Simulation summary

CuPt14TcO16 (copper platinum technetium oxide) in P-1, no. 2
functional: DFT-r2SCAN
ΔHf: -0.47 eV atom⁻¹